Compound  Symmetry  Case  Theory  Remark  Surface energy [J/m2]
Mg3ZnO4  P4/mmm, No. 123  (110) face, 10.6 Å film  CHGNet 0.3.0 (machine-learned potential)  -  0.71
BaTeS2  P-42_1m, No. 113  (100) face, 14.4 Å film  DFT-r2SCAN  -  0.36
GeSiO4  Cmmm, No. 65  (010) face, 12.3 Å film  MACE-MPA-0+D3(BJ) (machine-learned potential)  -  1.38
hcp hafnium  P6_3/mmc, No. 194  (10-10) face, 10.9 Å film  DFT-PBEsol  -  2.06
NiHI  P6_3/mmc, No. 194  (11-20) face, 6.6 Å film  DFT-PBE  -  0.21
IGZO (InGaZnO4)  R3m, No. 160  (11-20) face, 8.3 Å film  DFT-PBEsol  -  1.12
Ti5VN6  C2/m, No. 12  (100) face, 6.3 Å film  PET-OMat-S (machine-learned potential)  -  1.00
SnPb2S3  Immm, No. 71  (100) face, 8.3 Å film  DFT-PBEsol  -  0.30
Mn3Sn  P6_3/mmc, No. 194  (0001) face, 8.5 Å film  MACE-MPA-0 (machine-learned potential)  -  1.22
Ni2Cu3  R-3m, No. 166  (10-11) face, 4.3 Å film  DFT-r2SCAN  doubtful: it includes the strain energy of another functional's geometry  2.21
w-aluminum nitride  -  (10-10) face, 8.1 Å film  PET-OMat-S (machine-learned potential)  -  2.14
BaCaSi4  C222_1, No. 20  (110) face, 6.5 Å film  DFT-PBE  doubtful: it includes the strain energy of another functional's geometry  0.68
zinc dichloride (ZnCl2)  Pna2_1, No. 33  (100) face, 12.8 Å film  RPBE  doubtful: it includes the strain energy of another functional's geometry  0.23
indium(III) fluoride (InF3)  R-3c, No. 167  (11-20) face, 5.4 Å film  DFT-PBEsol  -  0.70
nickel monosilicide (NiSi)  Pmmn, No. 59  (010) face, 8.1 Å film  vdW-DF2  doubtful: it includes the strain energy of another functional's geometry  1.08
MgCd2O3  P3m1  (11-20) surface, 3.5 Å film  PET-MAD-S 1.6+D3(BJ) (machine-learned potential)  -  0.97